Computed values

When glassy As$_{5}$Ge$_{30}$Se$_{65}$ is calculated with r2SCAN+rVV10 (remark: a learned potential made the glass; this method failed its lab check; its conductivities tend to be low), the thermal conductivity at 600 K from Allen-Feldman theory is 0.159 W/mK.
When glassy Zr$_{0.85}$Ba$_{0.15}$O$_{x}$N$_{y}$ (N/(N+O) = 0.2) is calculated with r2SCAN+rVV10 (remark: a learned potential made the glass; this method failed its lab check; its conductivities tend to be low), the harmonic Allen-Feldman heat conductivity at 300 K is 0.856 W/mK and the 300 K thermal diffusivity is 0.370 mm²/s.
When glassy H$_{16}$O$_{9}$Si$_{75}$ (2.196 g/cm3) is calculated with r2SCAN+rVV10 (remark: a learned potential made the glass), the E is 93.044 GPa, the ⟨CN⟩ is 3.775, the average bond distance is 2.265 Å, the per-atom formation energy is -0.173 eV per atom and the hydrostatic stress (compression positive) is 1.260 GPa.
We ran r2SCAN+rVV10 on amorphous Si40La37Al23 oxide (remark: a learned potential made the glass) and found that its average Born dynamical charge of aluminum is 2.72 e, its average Born dynamical charge of lanthanum is 4.00 e, its average Born dynamical charge of oxygen is -1.99 e and its average Born dynamical charge of silicon is 3.19 e.
We ran r2SCAN meta-GGA on glassy Si$_{0.46}$N$_{0.54}$ (2.964 g/cm3) (remark: a learned potential made the glass) and found that its ε(0) is 8.682.
We ran r2SCAN meta-GGA on amorphous Sn53In47 oxide (remark: a learned potential made the glass) and found that its ε(0) is 14.783.
When glassy Ge$_{15}$P$_{6}$Te$_{79}$ is calculated with r2SCAN+rVV10 (remark: a learned potential made the glass), the gravimetric density is 5.397 g cm⁻³, the E is 18.055 GPa, the ⟨CN⟩ is 2.467, the average bond distance is 2.691 Å and the per-atom formation energy is 0.098 eV per atom.
When melt-quenched amorphous B$_{8}$Co$_{6}$Fe$_{79}$P$_{7}$ is calculated with r2SCAN meta-GGA (remark: a learned potential made the glass), the constant-volume specific heat (harmonic approximation, 100 K) is 0.241 J g⁻¹ K⁻¹, the constant-volume specific heat (harmonic approximation, 150 K) is 0.335 J g⁻¹ K⁻¹, the constant-volume specific heat (harmonic approximation, 200 K) is 0.387 J g⁻¹ K⁻¹, the constant-volume specific heat (harmonic approximation, 250 K) is 0.417 J g⁻¹ K⁻¹, the constant-volume specific heat (harmonic approximation, 300 K) is 0.436 J g⁻¹ K⁻¹ and the constant-volume specific heat (harmonic approximation, 400 K) is 0.458 J g⁻¹ K⁻¹.
We ran r2SCAN meta-GGA on melt-quenched amorphous B$_{13}$Fe$_{82}$Nb$_{5}$ (remark: a learned potential made the glass; some cells are partly ordered) and found that its constant-volume specific heat (harmonic approximation, 500 K) is 0.459 J g⁻¹ K⁻¹ and its constant-volume specific heat (harmonic approximation, 600 K) is 0.465 J g⁻¹ K⁻¹.
When glassy C$_{0.55}$B$_{0.4}$H$_{0.05}$ (2.944 g/cm3) is calculated with r2SCAN+rVV10 (remark: a learned potential made the glass; the glass is under strong stress; this method failed its lab check; its conductivities tend to be low), the harmonic Allen-Feldman heat conductivity at 300 K is 2.00 W/mK and the 300 K thermal diffusivity is 0.807 mm²/s.
We ran r2SCAN+rVV10 on glassy Ta$_{0.59}$Sr$_{0.18}$Zr$_{0.18}$Si$_{0.05}$O$_{2.115}$ (remark: a learned potential made the glass) and found that its constant-volume specific heat (harmonic approximation, 100 K) is 0.148 J g⁻¹ K⁻¹, its constant-volume specific heat (harmonic approximation, 150 K) is 0.214 J g⁻¹ K⁻¹, its constant-volume specific heat (harmonic approximation, 200 K) is 0.266 J g⁻¹ K⁻¹, its constant-volume specific heat (harmonic approximation, 250 K) is 0.304 J g⁻¹ K⁻¹, its constant-volume specific heat (harmonic approximation, 300 K) is 0.333 J g⁻¹ K⁻¹ and its constant-volume specific heat (harmonic approximation, 400 K) is 0.372 J g⁻¹ K⁻¹.
When amorphous As45Ge25Se30 is calculated with r2SCAN+rVV10 (remark: a learned potential made the glass; this method failed its lab check; its conductivities tend to be low), the harmonic Allen-Feldman heat conductivity at 300 K is 0.184 W/mK and the 300 K thermal diffusivity is 0.125 mm²/s.
We ran a learned potential on amorphous Si46Al41Y13 oxide and found that its specific mass is 2.832 g cm⁻³, its atomic density (N) is 73.664 atoms/nm³ and its mean cation coordination number is 4.428.
When glassy Zn$_{0.64}$In$_{0.26}$Mg$_{0.1}$O$_{1.13}$ is calculated with r2SCAN+rVV10 (remark: a learned potential made the glass), the gravimetric density is 5.773 g cm⁻³, the E is 103.354 GPa, the mean cation coordination number is 4.525, the average bond distance is 2.041 Å and the per-atom formation energy is -1.726 eV per atom.
When interstitial Fe in amorphous Ta2O5 (mean over sites, Fermi level at the valence band's top, against bcc Fe) is calculated with r2SCAN meta-GGA (remark: the same calculation in HSE06 failed its lab check; a learned potential made the glass), the ΔH$_{f}$ of the defect, charge state +4 is -6.19 eV, the ΔH$_{f}$ of the defect, charge state +3 is -6.04 eV, the ΔH$_{f}$ of the defect, charge state +2 is -4.43 eV, the ΔH$_{f}$ of the defect, charge state +1 is -1.26 eV and the ΔH$_{f}$ of the defect, charge state 0 is 2.40 eV.
We ran r2SCAN+rVV10 on amorphous Ge54Si26Ti20 oxide (remark: a learned potential made the glass) and found that its average Born dynamical charge of germanium is 3.42 e, its average Born dynamical charge of oxygen is -1.78 e, its average Born dynamical charge of silicon is 3.45 e and its average Born dynamical charge of titanium is 4.11 e.